Simulation summary

The reaction MoCl5 → MoCl4* + Cl* at a full inhibitor layer of butylphosphonic acid (bound by BuPO3H2 + OH* → PC4H10O3* + H2O; 5.4 per nm²), less one molecule per cell, on amorphous Al2O3 with 7.2 OH per nm² (1.11 nm² cell) was studied in rev-vdW-DF2//r²SCAN+rVV10 (remark: not checked against measurements; an unconfirmed saddle; one patch of a glass that a learned potential made; the reference layer relaxed to a lower form; the slab has a lower form), where its transition-state level, with the zero of energy at the separated reactants equals 0.88 eV, its barrier height measured from the adsorbed state equals 2.09 eV and its transition-state energy difference between the inhibited and uninhibited surfaces (inhibited − uninhibited, each at its best site) equals 2.29 eV.
Within HSE06-D3(BJ)//r²SCAN+rVV10 with a ωB97M-V cluster correction, the etch step (*N)2(*NH)GeF + HF(g) → (*N)2GeF2···*NH2 (HF adding across the Ge-N back bond (to *NH); Ge in place of the reacting Si atom) on β-Si3N4(0001) with 6.0 NH2 and 6.0 NH per nm² (1.50 nm² cell) (remark: not checked against measurements) is found to have an energy of adsorption before reaction (negative = favourable) of -0.72 eV and a ΔE (separated reactants → product) of -0.03 eV.
The etch step (*CH2)(*O)2SiF + HCl(g) → (*CH2)(*O)SiClF + *OH (HCl breaking the Si-O back bond; CH2 in place of one of the site's O neighbours) on single-silanol-terminated (101) surface of α-cristobalite SiO<sub>2</sub> with a hydroxyl density of 4.9 nm⁻² (1.63 nm² surface cell) was studied in transition-state theory on rev-vdW-DF2//r²SCAN+rVV10 (remark: r2SCAN+rVV10 missed its lab check on barriers), where its common logarithm of the rate in s⁻¹ per empty site for crossing the barrier from the gas at 1 Torr and 25 °C equals -17.7, its common logarithm of the rate in s⁻¹ per empty site for crossing the barrier from the gas at 1 Torr and 250 °C equals -9.1, its common logarithm of the rate in s⁻¹ per empty site for crossing the barrier from the gas at 1 Torr and 600 °C equals -4.5, its log10 of the elementary-step rate constant in s⁻¹ from the adsorbed state at T = 25 °C equals -12.6, its log10 of the elementary-step rate constant in s⁻¹ from the adsorbed state at T = 250 °C equals -2.0 and its log10 of the elementary-step rate constant in s⁻¹ from the adsorbed state at T = 600 °C equals 3.7.
A carbon interstitial defect (C<sub>i</sub>) in TiSi (space group Pnma) (minimum-energy position, for CH<sub>4</sub> decomposing to dissolved C and free H<sub>2</sub>) was studied in PBEsol on rescaled r²SCAN geometries (remark: not checked against measurements), where its solution energy without ZPE correction equals 2.85 eV and its solution energy including r2SCAN zero-point energy equals 2.30 eV.
The reaction [C4H7O]* + MoF6 → F* + [C4H7O]MoF5* at a full inhibitor layer of butanal (bound by butanal → C4H7O* + ½ H2; 5.6 per nm²), less one molecule per cell, on clean TiN(100) (1.78 nm² supercell) was studied in rev-vdW-DF2//r²SCAN+rVV10 (remark: not checked against measurements; a lower path may exist; from a constrained structure, not a true saddle; the top may be a constrained point on the way into the layer), where its transition-state level, with the zero of energy at the separated reactants equals -1.07 eV.
the gas-phase reaction HfI4 + cyclo[NHSiH2NHSiH2] → Hf(NHSiH2NHSiH2I)I3 (second reactant: a molecular model of a silazane ring of two Si; surface modeled: silicon nitride) was studied in PBE0-D3(BJ)//ωB97X-D3(BJ) (remark: not checked against measurements; the new group bends back onto the metal, which a surface may not allow; a structure keeps a stray imaginary mode), where its enthalpy of reaction at 298 K equals -106.5 kJ mol⁻¹.
Within PBEsol ΔSCF on r²SCAN+rVV10 geometries, a Cl atom (bonded to 3 Co of the surface) of reacted AlMe2Cl (split into CH3Al (on Co), CH3 (on Co) and Cl (on Co)) on bare Co(0001) (coverage 1.19 per nm²) (remark: not checked against measurements; other products may be lower) is found to have a core-level Cl 2p3/2 binding-energy shift (relative to Cl bonded to Al in gaseous AlMe2Cl, after adding the adsorbate-free surface's work function) of -1.50 eV.
H_i defect in amorphous In-Ga-Zn oxide, cation ratio In:Ga:Zn = 3:1:1 (168-atom model no. 1) was studied in HSE06 + transition-state theory with r²SCAN prefactors (remark: a learned potential made the glass; the activation energy is too high, to judge by measurements), where its diffusion activation energy of the defect (charge state +1, 100–400 °C) equals 1.24 eV and its log10 D<sub>0</sub> (cm²/s), q = +1, 100–400 °C equals -1.4.